trigonal magnesium zinc selenide (MgZnSe$_2$) (P3m1); GGA-PBE; cell volume per atom: 25.3 Å³/atom
tetragonal PtGeSi (I$\bar{4}$m2); GGA-PBEsol; cell volume per atom: 16.7 Å³/atom
rhombohedral LiICl$_2$ (R$\bar{3}$m); LDA; cell volume per atom: 28.7 Å³/atom
tetragonal K$_3$Cl$_2$Br (I4/mmm), +2% uniaxial deformation along [110]; PET-OMAD-S (machine-learned potential); cell volume per atom: 32.6 Å³/atom
Sc2TeSe (P3m1); PBE+D3(BJ); cell volume per atom: 23.9 Å³/atom
cubic Li-Mg-Pt compound LiMg$_2$Pt (Fm$\bar{3}$m), biaxially strained by +1% in the (111) plane; PET-OMAD-S (machine-learned potential); cell volume per atom: 16.3 Å³/atom
monoclinic Ga$_6$P$_2$As$_3$Sb (Cm); GGA-PBEsol; cell volume per atom: 22.6 Å³/atom
trigonal FeRhAsBi (P3m1); GGA-PBE (remark: not the ground state); cell volume per atom: 18.4 Å³/atom
GeBi2S2Te2 (R3m); rev-vdW-DF2; cell volume per atom: 27.5 Å³/atom
Li4CSe6O (P31m); PBE+D3; cell volume per atom: 18.4 Å³/atom
rhombohedral SnGe$_3$Si$_{12}$ (R3m), biaxially strained by -0.75% in the (0001) plane; PET-MAD-S 1.6 (machine-learned potential); cell volume per atom: 21.2 Å³/atom
monoclinic TaSi$_3$C$_2$Ge$_2$ (Cm); GGA-PBE; cell volume per atom: 14.4 Å³/atom